First-principles data

Q: What does LDA give for Sc₂Te₂Se (Cc) (remark: doubtful: it includes the strain energy of another functional's geometry)?
A: The formation energy referenced to the R-3c phases of Sc₂Se₃ and Sc₂Te₃ is 24.23 meV/atom.